DFT results

formula & symmetry & system & theory & remark & result \\
\hline
TiTaWAl & F-43m & - & SCAN & doubtful: the average over energy may be far from the value at the Fermi level itself, and can even change the other way & density of states within about 0.2 eV of the Fermi energy 0.331 states/eV per atom \\
HgCu$_{2}$GeS$_{2}$Te$_{2}$ & Fmm2 & - & PBEsol+D3(BJ) & - & density of states within about 0.2 eV of the Fermi energy 0.098 states/eV per atom \\
OsGaTl & I4mm & - & WC & - & density of states within about 0.2 eV of the Fermi energy 0.239 states/eV per atom; average electron speed at the Fermi level 4.835 10⁵ m/s \\
Cu$_{2}$ZnY$_{3}$ & P4/mmm & - & r2SCAN+D3(BJ)+SOC & - & density of states within about 0.2 eV of the Fermi energy 0.612 states/eV per atom \\
ScZrY$_{2}$P$_{2}$ & Immm & ε$_{biax}$ = +1.6% in the (001) plane & DFT (PBEsol) & - & density of states within about 0.2 eV of the Fermi energy 1.116 states/eV per atom; total energy per atom referenced to zero strain 6.024 meV/atom; mean in-plane normal stress in the tension-positive convention 2.815 GPa \\
zirconium monosilicide (ZrSi) & Pm$\bar{3}$m & - & LAK & - & density of states within about 0.2 eV of the Fermi energy 1.355 states/eV per atom; average electron speed at the Fermi level 3.287 10⁵ m/s \\
NiCo$_{2}$FeN & P4/mmm & at the lattice parameters of FeCo$_{2}$PdN & r2SCAN meta-GGA & - & density of states within about 0.2 eV of the Fermi energy 0.663 states/eV per atom; spin polarisation of the electronic states near the Fermi level -71.46 %; max. atomic spin moment m$_{s}$ 2.883 μB \\
NiHfSi$_{2}$ & Pmn2$_{1}$ & - & r2SCAN+rVV10 & - & density of states within about 0.2 eV of the Fermi energy 0.253 states/eV per atom \\